| Formula | System | Functional | Remark | Result |
|---|---|---|---|---|
| Ru(EtCp)(dmpd) adsorbed on Ru(0001) precovered with 7.5 O per nm² | 1.59 nm² cell, dmpd: 2,4-dimethylpentadienyl | rev-vdW-DF2 | this method missed its lab check on clean surfaces | E_ads (negative if bound) -1.47 eV; adsorption energy relative to that on the clean surface (positive = destabilized) 0.02 eV |
| amorphous InGaZnO_x (In/Ga/Zn molar ratio 2/1/3) | O atom (bonded to 1 In and 3 Zn; 2.84 Å from the defect) at an O vacancy holding one H (charge +1; as H on metal; the missing O was bonded to 2 In and 1 Zn; nearest metals Zn at 1.8 Å, In at 2.0 Å, In at 2.3 Å, In at 3.3 Å and Zn at 3.5 Å) | DFT-r2SCAN | such values missed their lab check; a learned potential made the glass | ¹⁷O quadrupole coupling C_Q (eQV_zz/h) -2.08 MHz; EFG tensor asymmetry 0.89 |